lithium hexachloroniobate (LiNbCl6) in R-3, no. 148 (uniaxially strained by -2.4% along [0001]) was studied in HSE06, where its calculated band gap equals 3.00 eV. Within HSE06@PBE, MgGe2ZrO5 in P3m1 (-0.75% biaxial strain in the (0001) plane) is found to have a calculated band gap of 2.34 eV. Within rev-vdW-DF2, GaB3N2P2 in Cm is found to have a CBM effective mass of 0.45 m_0. FeNi2Ge in P4/mmm (-2% biaxial strain in the (001) plane) was studied in LDA (VWN) (remark: not the ground state), where its magnetization M equals 0.55 μ_B/atom.